At the DFT-PBEsol level, atomic site-swapping disorder in trigonal Ni₂Al₃ in P3̄m1, trigonal (long-range order parameter S = 0.50, with 1 fully ordered and 0 fully disordered) (remark: the lattice partly rebuilt itself on relaxing; not fully relaxed) shows a typical Ni–Ni nearest-neighbor distance of 2.51 Å, a typical nearest-neighbor distance from Ni to Al of 2.36 Å and a typical Al–Al nearest-neighbor distance of 2.62 Å.